Calculations on the Sc3Se2S2 (101) surface [C2/m, monoclinic] with r²SCAN+rVV10 yield a WF of 3.79 eV. With r²SCAN+rVV10, we obtain for the PrCu2Sn2 (103) surface [I4/mmm, tetragonal] a WF of 4.08 eV. Calculations on the (201) surface of Ti3VC4 [Cmmm] with r2SCAN meta-GGA yield a WF of 4.15 eV. Calculations on the Si2Te (010) surface [Cmcm, orthorhombic] with r2SCAN meta-GGA yield a WF of 4.13 eV. With r2SCAN meta-GGA, we obtain for the ScHf2Ga3 (110) surface [Amm2, orthorhombic] a WF of 4.46 eV. With r2SCAN meta-GGA, we obtain for the Mg2IrCu3 (20-25) surface [R-3m, rhombohedral] a WF of 3.93 eV. Calculations on the (112) surface of V2NiGa [Immm] with r2SCAN meta-GGA yield a WF of 4.55 eV. Calculations on the (021) surface of ErNiAl4 [Cmcm] (no spin) with r2SCAN meta-GGA yield a WF of 3.74 eV. With r²SCAN+rVV10, we obtain for the SrAu2Sb2 (11-1) surface [P21/m, monoclinic] a WF of 4.04 eV. Calculations on the Cu2Ag3 (103) surface [P4/nmm, tetragonal] with r2SCAN meta-GGA yield a WF of 4.35 eV. With r²SCAN+rVV10, we obtain for the ordered Ag2Te0.5Se2.5 (001) surface [I4/m, tetragonal] a WF of 4.92 eV. Calculations on the (11-22) surface of C14 MoBe2 [P63/mmc] with r²SCAN+rVV10 yield a WF of 4.52 eV. With r2SCAN meta-GGA, we obtain for the Sc3Ni3Zn (021) surface [Cmcm, orthorhombic] (without spin polarization) a WF of 3.19 eV. Calculations on the Zr3GeSi (131) surface [Cmmm, orthorhombic] with r2SCAN meta-GGA yield a WF of 3.73 eV. With r2SCAN meta-GGA, we obtain for the ordered Hf0.8Zr0.2N (310) surface [I4/m, tetragonal] a WF of 2.15 eV. With r2SCAN meta-GGA, we obtain for the Ba3Al5 (0001) surface [P63/mmc, hexagonal] a WF of 2.35 eV. Calculations on the (10-2) surface of Pd4Cu5Sb [P-1] with r2SCAN meta-GGA yield a WF of 4.78 eV. Calculations on the W2Si (012) surface [Fddd, orthorhombic] with r²SCAN+rVV10 yield a WF of 4.60 eV. With r2SCAN meta-GGA, we obtain for the BaAuSi (11-22) surface [P-6m2, hexagonal] a WF of 3.03 eV. Calculations on the HfTaN (111) surface [P4/nmm, tetragonal] with r2SCAN meta-GGA yield a WF of 3.07 eV. Calculations on the Zr5Cu6 (131) surface [Cmmm, orthorhombic] with r2SCAN meta-GGA yield a WF of 4.08 eV. Calculations on the Pu2AlSi2 (121) surface [Immm, orthorhombic] with r2SCAN meta-GGA yield a WF of 3.36 eV. With r2SCAN meta-GGA, we obtain for the CeSc2S4 (130) surface [Cmcm, orthorhombic] a WF of 2.97 eV. Calculations on the V2SnC MAX phase (10-12) surface with DFT (PBEsol) yield a WF of 3.82 eV. Calculations on the antiperovskite Ti3InC (111) surface with r2SCAN meta-GGA yield a WF of 4.67 eV. With DFT (PBEsol), we obtain for the (110) surface of antiperovskite Er3TlC [Pm-3m] a WF of 2.52 eV. Calculations on the (210) surface of Sc3CdN [Pm-3m] with r2SCAN meta-GGA yield a WF of 3.00 eV. Calculations on the NdNiPt2Si (110) surface [P4mm, tetragonal] (without spin polarization) with r2SCAN meta-GGA yield a WF of 3.91 eV. With r2SCAN meta-GGA, we obtain for the (0001) surface of TaGeSi [P3212] a WF of 4.36 eV. Calculations on the Nb3Mo3AlSn (210) surface [Pmm2, orthorhombic] with r²SCAN+rVV10 yield a WF of 4.41 eV. With r2SCAN meta-GGA, we obtain for the cubic Laves phase YCo2 (111) surface [Fd-3m, cubic] a WF of 2.60 eV. With r2SCAN meta-GGA, we obtain for the PbTi3N2 (0001) surface [P63/mmc, hexagonal] a WF of 4.81 eV.